PBE run on La3Cs3Si2Br4 (Cc), using the Cs3La3Si2I4 cell parameters finished: avg. NN distance rNN = 3.196 Å, mean first-shell distance at the Br site = 3.391 Å
PBEsol run on ordered Sc0.5In0.5N (R-3m), under biaxial strain of -2.4% in the (0001) plane, other dimensions fixed finished: avg. NN distance rNN = 2.224 Å, minimum first-shell coordination distance d_min of In = 2.282 Å, maximum distance from In to its first-shell neighbors = 2.282 Å
PBEsol run on FeCuCa2O4 (P4/mmm), under biaxial strain of +3.6% in the (001) plane, other dimensions fixed finished: avg. NN distance rNN = 2.108 Å, minimum first-shell coordination distance d_min of Ca = 2.494 Å, maximum distance from Ca to its first-shell neighbors = 2.584 Å
r2SCAN run on ordered W0.75Mo0.25S1.75Te0.25, freestanding sheet, -1.2% in-plane biaxial strain finished: avg. NN distance rNN = 2.422 Å, vertical distance between the top and bottom atoms = 3.645 Å, minimum first-shell coordination distance d_min of Mo = 2.393 Å, maximum distance from Mo to its first-shell neighbors = 2.412 Å
r2SCAN run on Os2LuSi2 (I4/mmm), under biaxial strain of +3% in the (100) plane, other dimensions fixed finished: avg. NN distance rNN = 2.551 Å, minimum first-shell coordination distance d_min of Si = 2.393 Å, maximum distance from Si to its first-shell neighbors = 2.553 Å
PBEsol run on HfZrO4 (P-4m2), +4.5% biaxial strain in the (001) plane, other dimensions held finished: avg. NN distance rNN = 2.104 Å, minimum first-shell coordination distance d_min of Hf = 2.100 Å, maximum distance from Hf to its first-shell neighbors = 2.100 Å
rev-vdW-DF2 run on Ga2Se2Te (R3m), using the Sb2Se2Te cell parameters finished: avg. NN distance rNN = 2.753 Å, mean distance between the gallium site and the 6 closest atoms = 2.835 Å
PBE run on BiCuTeSe (Pmc21), under biaxial strain of +3% in the (100) plane, other dimensions fixed finished: avg. NN distance rNN = 2.564 Å, minimum first-shell coordination distance d_min of Bi = 2.720 Å, maximum distance from Bi to its first-shell neighbors = 3.325 Å
PBEsol run on hexagonal La2O2S (P-3m1), +2.4% uniaxial strain along [0001], other dimensions held finished: avg. NN distance rNN = 2.535 Å, minimum first-shell coordination distance d_min of La = 2.407 Å, maximum distance from La to its first-shell neighbors = 2.434 Å
PBE run on AlSb (P-6m2), on the lattice of InSb finished: avg. NN distance rNN = 3.395 Å, mean distance between the aluminum site and the 12 closest atoms = 3.396 Å
r2SCAN run on ordered CdBiS2I0.5Br0.5 (Cm), under biaxial strain of +3.6% in the (001) plane, other dimensions fixed finished: avg. NN distance rNN = 2.654 Å, minimum first-shell coordination distance d_min of Cd = 2.571 Å, maximum distance from Cd to its first-shell neighbors = 2.995 Å
PBE run on Ca5Ge3H (I4/mcm), +4.5% shear strain between [100] and [001] finished: avg. NN distance rNN = 2.566 Å, minimum first-shell coordination distance d_min of Ge = 2.580 Å, maximum distance from Ge to its first-shell neighbors = 3.921 Å
PBE run on LiPdSi2 (Cmcm), on the lattice of LiNiSi2 finished: avg. NN distance rNN = 2.424 Å, mean distance between the palladium site and the 5 closest atoms = 2.366 Å
PBEsol run on WMoS4, sheet finished: avg. NN distance rNN = 2.394 Å, vertical distance between the top and bottom atoms = 3.126 Å, length of lattice vector a = 3.144 Å, b = 5.446 Å, mean distance between the sulfur site and the 3 closest atoms = 2.395 Å
PBEsol run on Al2B3N4Sb (Cm), on the lattice of Al2B3N4As finished: avg. NN distance rNN = 1.650 Å, mean distance between the antimony site and the 2 closest atoms = 2.187 Å
PBE run on Pb3CaI8, freestanding sheet, +0.75% in-plane biaxial strain finished: avg. NN distance rNN = 3.219 Å, vertical distance between the top and bottom atoms = 3.703 Å, minimum first-shell coordination distance d_min of Pb = 3.278 Å, maximum distance from Pb to its first-shell neighbors = 3.279 Å
PBE run on PbBr2 (lead bromide), freestanding sheet finished: avg. NN distance rNN = 3.078 Å, vertical distance between the top and bottom atoms = 3.334 Å, length of lattice vector a = 4.482 Å, mean distance between the bromine site and the 3 closest atoms = 3.078 Å
PBE run on MgAg2In (Fm-3m), -4.5% uniaxial strain along [111], other dimensions held finished: avg. NN distance rNN = 2.792 Å, minimum first-shell coordination distance d_min of Ag = 2.784 Å, maximum distance from Ag to its first-shell neighbors = 2.922 Å
PBEsol run on WC2 (P63/mmc), on the lattice of WB2 finished: avg. NN distance rNN = 1.939 Å, mean distance between the carbon site and the 3 closest atoms = 1.863 Å
PBE run on Ge3S5Te, sheet, on the lattice of Hf3S5Te finished: avg. NN distance rNN = 2.498 Å, vertical distance between the top and bottom atoms = 3.168 Å, mean first-shell distance at the Ge site = 2.507 Å
PBEsol run on Hf4TaC5 (R-3m), +2% biaxial strain in the (10-10) plane, other dimensions held finished: avg. NN distance rNN = 2.285 Å, minimum first-shell coordination distance d_min of Hf = 2.293 Å, maximum distance from Hf to its first-shell neighbors = 2.353 Å
rev-vdW-DF2 run on CdGePCl (P3m1), using the CdSnPCl cell parameters finished: avg. NN distance rNN = 2.672 Å, mean distance between the germanium site and the 3 closest atoms = 2.652 Å
PBEsol run on GaSb (gallium antimonide) (F-43m), using the InSb cell parameters finished: avg. NN distance rNN = 2.824 Å, mean distance between the gallium site and the 4 closest atoms = 2.824 Å
PBEsol run on ordered GaAs0.8Sb0.2 (Cm) finished: avg. NN distance rNN = 2.479 Å, length of lattice vector a = 13.54 Å, b = 4.088 Å, unit cell dimension c = 10.00 Å, β (conventional cell) = 119.5 degrees, mean distance between the gallium site and the 4 closest atoms = 2.502 Å
LDA run on zinc-blende aluminum phosphide, under +1.12% shear between [110] and [001] finished: avg. NN distance rNN = 2.348 Å, minimum first-shell coordination distance d_min of P = 2.348 Å, maximum distance from P to its first-shell neighbors = 2.358 Å
r2SCAN run on AuCuSn8 (C222), +1.5% shear strain between [100] and [001] finished: avg. NN distance rNN = 2.795 Å, minimum first-shell coordination distance d_min of Sn = 2.768 Å, maximum distance from Sn to its first-shell neighbors = 3.153 Å
PBEsol run on Sc3AlN4 (Cmmm), +1.6% biaxial strain in the (001) plane, other dimensions held finished: avg. NN distance rNN = 2.187 Å, minimum first-shell coordination distance d_min of Sc = 2.205 Å, maximum distance from Sc to its first-shell neighbors = 2.269 Å
PBE run on ordered Hf0.5Zr0.5ReSi (Amm2), under uniaxial strain of -2.25% in the [100] direction, other dimensions fixed finished: avg. NN distance rNN = 2.575 Å, minimum first-shell coordination distance d_min of Zr = 2.701 Å, maximum distance from Zr to its first-shell neighbors = 2.981 Å
PBEsol run on ZnGa2S4 (zinc thiogallate), freestanding sheet (remark: doubtful) finished: avg. NN distance rNN = 2.275 Å, vertical distance between the top and bottom atoms = 8.969 Å
PBEsol run on Nb3Ta3CN2 (P3m1), under biaxial strain of -2.25% in the (0001) plane, other dimensions fixed finished: avg. NN distance rNN = 2.137 Å, minimum first-shell coordination distance d_min of Ta = 2.127 Å, maximum distance from Ta to its first-shell neighbors = 2.145 Å
r2SCAN run on Ga4Br7 (R-3m), under biaxial strain of +1.5% in the (0001) plane, other dimensions fixed finished: avg. NN distance rNN = 2.571 Å, minimum first-shell coordination distance d_min of Br = 2.327 Å, maximum distance from Br to its first-shell neighbors = 2.555 Å
PBE run on Zn2MgO3 (Cmc21), under biaxial strain of +3% in the (001) plane, other dimensions fixed finished: avg. NN distance rNN = 2.037 Å, minimum first-shell coordination distance d_min of Mg = 2.030 Å, maximum distance from Mg to its first-shell neighbors = 2.034 Å